DFT results

With DFT (r2SCAN), we obtain for HgCd$_{2}$S$_{3}$(010) surface [Cmc2$_{1}$, no. 36] a surface formation energy of 0.34 J/m2.
With G0W0 from r2SCAN (with r2SCAN's spin-orbit coupling added), we obtain for Cd$_{4}$ZnTe$_{5}$ [R3m, no. 160] a calculated minimum direct band gap (G0W0+SOC) of 1.52 eV and a calculated minimum direct gap minus fundamental gap from G0W0 with spin-orbit coupling of 0.00 eV.
Calculations on IrN$_{2}$ [P2$_{1}$/c, no. 14] with DD-RSH-CAM with spin-orbit coupling yield a calculated DD-RSH-CAM minimum direct gap minus fundamental gap of 0.65 eV.
With r2SCAN+rVV10, we obtain for CaAl$_{2}$S$_{4}$ [R$\bar{3}$m, no. 166] an E$_{form}$ of -1.52 eV/atom.